DFT results

Crystal; Case; Functional; Remark; Adsorption energy, negative when adsorption is favourable [eV]
octafluorocyclobutane adsorbed on 4H-SiC(0001), with one OH on each top Si atom; coverage 1.02 per nm², intact; r2SCAN+rVV10; "not checked against measurements; an idealized termination"; -0.39